DFT results

Ta2CrFe2Ru [C2/m]; mBEEF (remark: doubtful); magnetic moment: 0.37 μB per atom
half-Heusler MgNiSb [F-43m], Cd substituting for Mg, 25% Cd; r2SCAN meta-GGA; electronic density of states near the Fermi level (within about 0.4 eV): 0.483 states/eV per atom
Hf2Zr2NbS10 [P-3m1], neutral Zr vacancy, 45-atom cell, from the pure elements; r2SCAN+SOC (remark: doubtful: it includes the strain energy of another functional's geometry); defect formation energy: 7.55 eV
TiS3 [P21/m], Co substituting for Ti, 1 in 8; DFT-LDA (remark: doubtful: it includes the strain energy of another functional's geometry); ΔE$_{sub}$: 4.56 eV